Calculated properties

Formula  Case  Method  Remark  Shortest bond length Hf-O [Å]  Longest bond length Hf-O [Å]  Shortest bond length Hf-F [Å]  Longest bond length Hf-F [Å]  Bond length Hf-Cl (to the adsorbate) [Å]
fluorinated m-HfO2(001) with 7.6 bridging F/nm²  surface Hf atom (bonded to 4 O and 2 F, and to Cl of the adsorbate; 1.0 Å below the adsorbate-free surface's top heavy atom) beside intact adsorbed MoO2Cl2, adsorbate coverage of 0.95 per nm²  r2SCAN+rVV10  one of several forms of this termination; the surface is metastable, as it has a lower form; partly dissociated, with a bond stretched by over 18%  2.00  2.26  2.07  2.17  2.58